Computed values

SnSe (tin selenide), isolated sheet
functional: HSE06@PBE
IP: 4.14 eV

ordered W$_{0.5}$Mo$_{0.5}$S$_2$, isolated sheet, strained +2% along both in-plane axes
functional: hybrid DFT (HSE06)
IP: 6.18 eV

Zr$_2$P$_2$ClBr, isolated sheet
functional: DFT-PBEsol
remark: doubtful
IP: 4.08 eV

BiVBr$_6$ (bismuth vanadium bromide), isolated sheet
functional: WC
IP: 5.81 eV

ordered W$_{0.5}$Mo$_{0.5}$Se$_2$, isolated sheet, strained +3% along both in-plane axes
functional: DFT-PBE
IP: 5.33 eV

ordered Sn$_{0.5}$Ge$_{0.5}$Se, isolated sheet
functional: revTPSS
remark: doubtful
IP: 4.53 eV

Sn$_2$AsPCl$_2$, isolated sheet
functional: PBEsol+D3(BJ)
remark: doubtful
IP: 5.80 eV

SnSb$_2$Te$_4$, isolated sheet
functional: DFT-PBEsol
IP: 4.88 eV

In3Al2GaSe6, sheet
functional: DFT (r2SCAN)
remark: doubtful
IP: 6.49 eV

InSbSTe$_2$, isolated sheet, cell parameters taken from BiSbSTe$_2$
functional: DFT-PBEsol
remark: doubtful
IP: 5.81 eV

AlSe (aluminum selenide), isolated sheet
functional: DFT (r2SCAN)
IP: 5.32 eV

HfS$_2$ (hafnium sulfide), isolated sheet
functional: DFT-PBEsol
IP: 6.29 eV

GeBi$_2$Te$_4$, isolated sheet, cell parameters taken from MnBi$_2$Te$_4$
functional: DFT-PBE
IP: 5.05 eV

Hf$_2$Zr$_2$Se$_3$S$_5$, isolated sheet
functional: hybrid DFT (HSE06)
IP: 6.54 eV

MoS$_2$ (molybdenum sulfide), isolated sheet, cell parameters taken from MoSe$_2$
functional: DFT-PBEsol
IP: 5.73 eV

Sn$_2$PtS$_3$Se$_3$, isolated sheet
functional: DFT-PBE
remark: doubtful
IP: 5.67 eV